DFT results

DFT-r2SCAN run on Hf5O3Zr (R3) finished: incompressibility = 185 GPa
PET-MAD-S 1.6 (machine-learned potential) run on GaPt2SiZn4 (P-62m) finished: incompressibility = 124 GPa
SevenNet-l3i5 (machine-learned potential) run on ordered LaTa0.5Nb0.5O4 (C2) finished: incompressibility = 111 GPa
MACE-MPA-0 (machine-learned potential) run on Na2BiFeO4 (P2/m) finished: incompressibility = 89 GPa
WC run on BaFLuTe2 (P4/mmm) finished: incompressibility = 54 GPa
PET-OMat-S (machine-learned potential) run on Li2O6SSi (R3) finished: incompressibility = 109 GPa
DFT-PBEsol run on O6Ru2Sr (P63/mcm) finished: incompressibility = 102 GPa
EAM (force field) run on Mg2Pd (Fm-3m) finished: incompressibility = 46 GPa